Simulation summary

| crystal | case | method | remark | result |
|---|---|---|---|---|
| non-crystalline In-Ga oxide of metal composition In:Ga = 2:1 | O atom (bonded to 1 In and 2 Ga; 2.85 Å from the defect) at an O vacancy with one H 4.4 Å away (charge +1; as H on metal; the missing O was bonded to 1 In and 2 Ga; the metals nearest to the vacant site are Ga at 2.1 Å, Ga at 2.5 Å, In at 2.7 Å, In at 3.1 Å and Ga at 3.2 Å) | LAK on r2SCAN geometries | such values missed their lab check; a learned potential made the glass | quadrupole coupling C_Q of ¹⁷O 5.24 MHz |
| amorphous 2:3:1 indium-gallium-zinc oxide | O atom (bonded to 2 In and 2 Ga; to 1 In and 2 Ga without the defect; 2.95 Å from the defect) at an O vacancy holding one H (charge -1; as H on metal; the missing O was bonded to 3 In; nearest metals In at 1.8 Å, In at 2.3 Å, In at 2.5 Å, Zn at 2.9 Å and Ga at 3.0 Å) | DFT-r2SCAN | such values missed their lab check; a learned potential made the glass; metals trap two of the electrons, and in HSE06 such forms are almost never as stable as charge +1 | quadrupole coupling C_Q of ¹⁷O -3.36 MHz; field-gradient asymmetry η 0.70 |
| non-crystalline Ga-Zn oxide of metal composition Ga:Zn = 5:1 | O atom (bonded to 2 Ga and 1 Zn; 3.11 Å from the defect) at an O vacancy (charge +2; the missing O was bonded to 3 Ga; nearest metals Ga at 1.8 Å, Ga at 1.9 Å, Ga at 2.6 Å, Ga at 3.2 Å and Ga at 3.3 Å) | HSE06 on r2SCAN geometries | such values missed their lab check; a learned potential made the glass; includes a lasting rearrangement of the glass | quadrupole coupling C_Q of ¹⁷O 5.36 MHz |
| amorphous 3:1:1 indium-gallium-zinc oxide | O atom (bonded to 3 In; 2.68 Å from the defect) at an O vacancy holding one H (charge +1; as H on metal; the missing O was bonded to 4 In; nearest metals In at 2.1 Å, In at 2.3 Å, In at 2.3 Å, In at 2.5 Å and In at 3.1 Å) | LAK on r2SCAN geometries | such values missed their lab check; a learned potential made the glass | quadrupole coupling C_Q of ¹⁷O 5.42 MHz |
| non-crystalline In-Zn oxide of metal composition In:Zn = 2:1 | O atom (bonded to 2 In and 2 Zn; 3.09 Å from the defect) at interstitial H (charge -1; as a hydroxyl; nearest metals In at 2.4 Å, In at 2.5 Å, Zn at 2.6 Å, In at 2.7 Å and In at 2.8 Å) | DFT-r2SCAN | such values missed their lab check; a learned potential made the glass; it may ionize in a larger cell; metals trap two of the electrons, and in HSE06 such forms are almost never as stable as charge +1; includes a lasting rearrangement of the glass | quadrupole coupling C_Q of ¹⁷O -3.30 MHz; field-gradient asymmetry η 0.68 |
| non-crystalline Ga-Zn oxide of metal composition Ga:Zn = 1:5 | O atom (bonded to 1 Ga and 2 Zn; 3.50 Å from the defect) at an O vacancy with one H 2.3 Å away (charge -1; as H on metal; the missing O was bonded to 2 Ga and 1 Zn; the metals nearest to the vacant site are Ga at 1.6 Å, Ga at 1.8 Å, Zn at 2.5 Å, Zn at 2.9 Å and Zn at 3.3 Å) | HSE06 on r2SCAN geometries | such values missed their lab check; a learned potential made the glass; metals trap two of the electrons, and in HSE06 such forms are almost never as stable as charge +1 | quadrupole coupling C_Q of ¹⁷O 6.00 MHz |
| amorphous 1:3:6 indium-gallium-zinc oxide | O atom (bonded to 2 Ga and 1 Zn; 2.63 Å from the defect) at an O vacancy holding one H (charge -1; as H on metal; the missing O was bonded to 1 Ga and 3 Zn; nearest metals Zn at 1.5 Å, Ga at 1.7 Å, Zn at 2.0 Å, Zn at 2.3 Å and Ga at 3.5 Å) | DFT-r2SCAN | such values missed their lab check; a learned potential made the glass; metals trap two of the electrons, and in HSE06 such forms are almost never as stable as charge +1 | quadrupole coupling C_Q of ¹⁷O 5.66 MHz; field-gradient asymmetry η 0.37 |
| non-crystalline In-Zn oxide of metal composition In:Zn = 5:1 | O atom (bonded to 4 In at 2.18 to 2.31 Å), defect-free, melt-quenched sample 6 | DFT-r2SCAN | such values missed their lab check; a learned potential made the glass | quadrupole coupling C_Q of ¹⁷O 1.79 MHz; field-gradient asymmetry η 0.65 |
| amorphous 1:3:2 indium-gallium-zinc oxide | O atom (bonded to 2 Ga and 1 Zn; 3.84 Å from the defect) at an O vacancy (charge 0; the missing O was bonded to 1 In and 2 Ga; nearest metals Ga at 1.8 Å, In at 1.8 Å, Ga at 2.8 Å, Ga at 3.3 Å and Zn at 3.3 Å) | LAK on r2SCAN geometries | such values missed their lab check; a learned potential made the glass | quadrupole coupling C_Q of ¹⁷O 5.02 MHz |
| amorphous 1:4:1 indium-gallium-zinc oxide | O atom (bonded to 2 In and 1 Ga; to 1 In, 1 Ga and 1 Zn without the defect; 1.93 Å from the defect) at an O vacancy (charge +2; the missing O was bonded to 1 In and 2 Ga; nearest metals In at 1.8 Å, Ga at 2.2 Å, Ga at 2.5 Å, In at 3.2 Å and Ga at 3.5 Å) | HSE06 on r2SCAN geometries | such values missed their lab check; a learned potential made the glass; includes a lasting rearrangement of the glass | quadrupole coupling C_Q of ¹⁷O 7.17 MHz |
| non-crystalline Ga-Zn oxide of metal composition Ga:Zn = 2:1 | O atom (bonded to 2 Ga and 1 Zn; 3.83 Å from the defect) at interstitial H (charge +1; as a hydroxyl; nearest metals Ga at 2.4 Å, Zn at 2.5 Å, Ga at 2.5 Å, Ga at 2.6 Å and Zn at 3.3 Å) | LAK on r2SCAN geometries | such values missed their lab check; a learned potential made the glass | quadrupole coupling C_Q of ¹⁷O 4.99 MHz |
| amorphous InGaZnO₄ | O atom (bonded to 1 In, 1 Ga and 1 Zn; 3.65 Å from the defect) at an O vacancy holding one H (charge -1; as H on metal; the missing O was bonded to 2 Ga and 1 Zn; nearest metals Ga at 1.4 Å, Zn at 1.9 Å, Ga at 2.3 Å, Ga at 3.0 Å and Zn at 3.4 Å) | DFT-r2SCAN | such values missed their lab check; a learned potential made the glass; it may ionize in a larger cell; metals trap two of the electrons, and in HSE06 such forms are almost never as stable as charge +1 | quadrupole coupling C_Q of ¹⁷O 4.94 MHz; field-gradient asymmetry η 0.83 |
| amorphous 1:1:2 indium-gallium-zinc oxide | O atom (bonded to 1 Ga and 2 Zn; 2.91 Å from the defect) at interstitial H (charge -1; as H on metal; nearest metals Zn at 1.7 Å, In at 2.0 Å, In at 2.8 Å, Zn at 3.1 Å and Ga at 3.4 Å) | LAK on r2SCAN geometries | such values missed their lab check; a learned potential made the glass; usually not the lowest form at this charge | quadrupole coupling C_Q of ¹⁷O 3.99 MHz |
| non-crystalline In-Zn oxide of metal composition In:Zn = 1:2 | O atom (bonded to 1 In and 3 Zn at 1.89 to 2.20 Å), defect-free, melt-quenched sample 4 | HSE06 on r2SCAN geometries | such values missed their lab check; a learned potential made the glass; the sign means little, as η is near 1 | quadrupole coupling C_Q of ¹⁷O -1.24 MHz |
| amorphous 2:1:3 indium-gallium-zinc oxide | O atom (bonded to 3 In and 1 Zn; 3.91 Å from the defect) at interstitial H (charge -1; as H on metal; nearest metals Zn at 1.6 Å, In at 1.9 Å, In at 3.1 Å, In at 3.3 Å and Zn at 3.5 Å) | LAK on r2SCAN geometries | such values missed their lab check; a learned potential made the glass; usually not the lowest form at this charge | quadrupole coupling C_Q of ¹⁷O 2.16 MHz |
| non-crystalline In-Ga oxide of metal composition In:Ga = 1:2 | O atom (bonded to 2 Ga at 1.83 Å), defect-free, melt-quenched sample 7 | HSE06 on r2SCAN geometries | such values missed their lab check; a learned potential made the glass | quadrupole coupling C_Q of ¹⁷O 4.92 MHz |
| amorphous 3:2:1 indium-gallium-zinc oxide | O atom (bonded to 3 In; 3.74 Å from the defect) at interstitial H (charge +1; as a hydroxyl; nearest metals Zn at 2.3 Å, Ga at 2.4 Å, In at 2.6 Å, Ga at 3.0 Å and In at 3.0 Å) | DFT-r2SCAN | such values missed their lab check; a learned potential made the glass | quadrupole coupling C_Q of ¹⁷O 6.00 MHz; field-gradient asymmetry η 0.16 |
| non-crystalline In-Zn oxide of metal composition In:Zn = 1:1 | O atom (bonded to 2 In and 1 Zn; 3.36 Å from the defect) at interstitial H (charge -1; as H on metal; nearest metals Zn at 1.6 Å, In at 2.0 Å, Zn at 2.4 Å, Zn at 2.7 Å and Zn at 3.1 Å) | DFT-r2SCAN | such values missed their lab check; a learned potential made the glass; usually not the lowest form at this charge; includes a lasting rearrangement of the glass | quadrupole coupling C_Q of ¹⁷O 5.39 MHz; field-gradient asymmetry η 0.38 |
| non-crystalline In-Ga oxide of metal composition In:Ga = 1:5 | O atom (bonded to 3 Ga; 1.66 Å from the defect) at an O vacancy with two H 4.0 and 5.8 Å away (charge +2; as one H on metal and a hydroxyl; the missing O was bonded to 3 Ga; the metals nearest to the vacant site are Ga at 2.1 Å, Ga at 2.2 Å, Ga at 2.6 Å, Ga at 2.8 Å and Ga at 3.0 Å) | HSE06 on r2SCAN geometries | such values missed their lab check; a learned potential made the glass; includes a lasting rearrangement of the glass | quadrupole coupling C_Q of ¹⁷O -3.82 MHz |
| amorphous Ga-Zn oxide (Ga:Zn = 1:1) | O atom (bonded to 3 Ga; 2.60 Å from the defect) at an O vacancy (charge +2; the missing O was bonded to 2 Ga and 1 Zn; nearest metals Zn at 2.1 Å, Ga at 2.1 Å, Ga at 2.5 Å, Ga at 3.1 Å and Ga at 3.7 Å) | DFT-r2SCAN | such values missed their lab check; a learned potential made the glass; includes a lasting rearrangement of the glass | quadrupole coupling C_Q of ¹⁷O 5.51 MHz; field-gradient asymmetry η 0.31 |
| amorphous 5:1:6 indium-gallium-zinc oxide | O atom (bonded to 3 In and 1 Zn; 2.58 Å from the defect) at an O vacancy with one H 2.5 Å away (charge -1; as H on metal; the missing O was bonded to 3 In; the metals nearest to the vacant site are In at 1.9 Å, In at 2.2 Å, In at 2.4 Å, In at 2.5 Å and Ga at 3.6 Å) | LAK on r2SCAN geometries | such values missed their lab check; a learned potential made the glass; it may ionize in a larger cell; metals trap two of the electrons, and in HSE06 such forms are almost never as stable as charge +1; includes a lasting rearrangement of the glass | quadrupole coupling C_Q of ¹⁷O -2.07 MHz |
| non-crystalline In-Ga oxide of metal composition In:Ga = 1:1 | O atom (bonded to 1 In and 3 Ga at 1.97 to 2.28 Å), defect-free, melt-quenched sample 6 | HSE06 on r2SCAN geometries | such values missed their lab check; a learned potential made the glass | quadrupole coupling C_Q of ¹⁷O 3.88 MHz |
| amorphous Ga-Zn oxide (Ga:Zn = 1:2) | O atom (bonded to 1 Ga and 4 Zn; to 4 Zn without the defect; 3.32 Å from the defect) at an O vacancy (charge 0; the missing O was bonded to 4 Zn; nearest metals Zn at 1.5 Å, Zn at 1.6 Å, Zn at 1.9 Å, Zn at 2.2 Å and Zn at 3.1 Å) | HSE06 on r2SCAN geometries | such values missed their lab check; a learned potential made the glass; the sign means little, as η is near 1 | quadrupole coupling C_Q of ¹⁷O -1.17 MHz |
| amorphous Ga₂O₃ | O atom (neighbours Ga at 1.81 Å (which has 4 O), Ga at 1.92 Å (5 O), Ga at 2.09 Å (4 O); 2.53 Å from the defect) at an O vacancy with one H 3.0 Å away (charge -1; as H on metal; the missing O was bonded to 3 Ga; the metals nearest to the vacant site are Ga at 1.0 Å, Ga at 1.8 Å, Ga at 2.5 Å, Ga at 3.0 Å and Ga at 3.2 Å) | DFT-r2SCAN | such values missed their lab check; a learned potential made the glass; metals trap two of the electrons; includes a lasting rearrangement of the glass | quadrupole coupling C_Q of ¹⁷O -4.23 MHz; field-gradient asymmetry η 0.68 |